Formula; System; Theory; Wiberg index for the germanium–fluorine bond; Ge–O(water) Wiberg bond order
aqueous [GeF2(H2O)]; trigonal pyramidal, singlet; ωB97M-V/SMD//B3LYP-D4 with no outer waters; 0.62; 0.39